orthorhombic YIrSi2 (Cmcm, no. 63) by r²SCAN → plasma frequency 5.10 eV, rms Fermi velocity 6.62 ×10⁵ m/s, resistivity times mean free path 13.5 ×10⁻¹⁶ Ω m², lowest plasma frequency 2.74 eV, highest plasma frequency 6.21 eV, resistivity times mean free path along best axis 9.36 ×10⁻¹⁶ Ω m²
triclinic Bi6GaNb3O18 (P1, no. 1) by r²SCAN → distance to the next valence band 0.02 eV